Cu at the Σ9 symmetric tilt boundary with GB plane (114) and tilt axis [1-10] in bcc Mo, Mo-site substitution at the loosest site, GB area per solute 0.84 nm² by r²SCAN (remark: this method missed its lab check) → ΔE_seg (bulk Mo substitutional reference, negative = exothermic segregation) -0.33 eV